Computed values

MoMnBaO$_6$ (P312); r2SCAN+U; site moments (Mn): 2.63 μB; site moments (Mo): 0.06 μB
PdBaAsO$_6$ (P312); r²SCAN; site moments (Pd): 0.23 μB; site moments (O): 0.11 μB
Mn$_3$Tl$_5$Cl$_{12}$ (P$\bar{6}$2m); r2SCAN+U+rVV10; site moments (Mn): 4.44 μB
Mo2Mn3Co (R-3m); r²SCAN; site moments (Mo): -0.13 μB; site moments (Co): 0.54 μB